First-principles data

Crystal	Symmetry	Method	Energy spacing of the two uppermost valence bands [eV]
Cs2SeBr2F4	I4/mmm	r²SCAN+rVV10	1.15
La4OS4Cl2	Cmc21	r2SCAN	0.00